Simulation summary

LaCo2Zn2 (I4/mmm), on the lattice of LaPt2Zn2
functional: r²SCAN
average DOS within approximately ±0.2 eV of the Fermi level: 0.848 states/eV per atom
spin polarisation near the Fermi level: -42.79 %
elastic constant C11: -61.49 GPa
elastic constant C12: 145.6 GPa
elastic constant C13: 25.45 GPa
elastic constant C33: 60.58 GPa

WTa₂S₂Se₄ (No. 156)
functional: MS1
average DOS within approximately ±0.2 eV of the Fermi level: 0.519 states/eV per atom

Co2Ag (I4/mmm)
functional: r²SCAN
remark: doubtful: it relaxed to a cell whose proportions differ from the given one's by over 8%
average DOS within approximately ±0.2 eV of the Fermi level: 0.638 states/eV per atom
⟨v_F⟩: 4.450 10⁵ m/s
spin polarisation near the Fermi level: -60.33 %
modulus of rigidity (Hill average): 50.38 GPa
polycrystalline Young's modulus (Hill): 135.2 GPa
elastic constant C11: 197.2 GPa

Fe₅CoNi (No. 8), under biaxial strain of -1.5% in the (100) plane
functional: GAM
average DOS within approximately ±0.2 eV of the Fermi level: 0.798 states/eV per atom
spin polarisation near the Fermi level: -65.90 %
maximum spin magnetic moment on a single atom: 2.895 μ_B
strain energy E_s: 5.151 meV/atom
average in-plane stress (σ_xx + σ_yy)/2 (tensile > 0): -3.997 GPa